DFT results

trigonal In$_{2}$AlAs$_{3}$ [#164]
functional: DFT (PBE)
DOS near E$_{F}$ (about ±0.2 eV): 0.546 states/eV per atom

MgIn2O4 [I4/mmm]
functional: r2SCAN meta-GGA
DOS near E$_{F}$ (about ±0.2 eV): 0.056 states/eV per atom

tetragonal Cs$_{2}$AgAsBr$_{6}$ [#123]
functional: DFT (PBEsol)
DOS near E$_{F}$ (about ±0.2 eV): 0.134 states/eV per atom

cubic InWO$_{3}$ [#221], uniaxially strained by +1.5% along [001]
functional: DFT (PBE)
remark: doubtful
DOS near E$_{F}$ (about ±0.2 eV): 0.241 states/eV per atom

orthorhombic NbW$_{3}$Mo$_{2}$ [#38]
functional: r2SCAN meta-GGA
DOS near E$_{F}$ (about ±0.2 eV): 0.416 states/eV per atom

monoclinic IrCoNi$_{2}$Si$_{4}$ [#6], (001) in-plane biaxial strain of +1.2%
functional: DFT (PBE)
DOS near E$_{F}$ (about ±0.2 eV): 0.356 states/eV per atom

cubic Li$_{2}$AuAs [#225]
functional: DFT-LDA
DOS near E$_{F}$ (about ±0.2 eV): 0.286 states/eV per atom
average v$_{F}$: 9.527 10⁵ m/s

hexagonal BaTiTe$_{3}$ [#194], (0001) in-plane biaxial strain of +2%
functional: DFT (PBEsol)
DOS near E$_{F}$ (about ±0.2 eV): 0.443 states/eV per atom